Simulation summary

Q: What does r2SCAN with HSE06 band edges give for $\mathrm{Pd_{i}}$ in corundum-type Ga$_{2}$O$_{3}$ (remark: a lower state may be missing; less sure for a partly filled d or f shell; a charge may not be stable; the host's gap may be too narrow)?
A: The (2+/+) double donor level above the valence band is 3.38 eV, the (2+/+) double donor level below the conduction band is 1.26 eV, the (+/0) donor level above the valence band is 3.52 eV and the (+/0) donor level below the conduction band is 1.11 eV.